DFT results

Task: estimate the DFT-r2SCAN result for an In atom (bonded to 5 O; 2.79 Å from the defect) at interstitial H (charge -1; as H on metal; nearest metals In at 1.8 Å, In at 2.8 Å, Ga at 3.0 Å, Zn at 3.2 Å and In at 3.3 Å) in low-density amorphous InGaZnO4 (5.24 g/cm³) (remark: not checked against measurements; a learned potential made the glass; usually not the lowest form at this charge; includes a lasting rearrangement of the glass; without the cell's charged background, about 0.2 eV higher per unit of positive charge; with the core hole its sign may differ).
Answer: initial-state contribution to the In 1s binding energy shift from the average over In atoms in the defect-free film 0.00 eV and In 1s binding energy shift without final-state effects, relative to the same atom in the absence of the defect -0.10 eV